compound  space group  method  result
Cu–0.15% Zr with a grain size of 100 nm and Σ5(310) grain boundaries  -  PBE segregation energy in McLean's isotherm  residual solute content in the grains 0.035 at%
ScZrCN  P4/nmm  r²SCAN  density 5.47 g/cm3; energy relative to competing phases 45 meV atom⁻¹; E_coh 7.08 eV per atom; electronic DOS g(E_F) 0.07 per eV per atom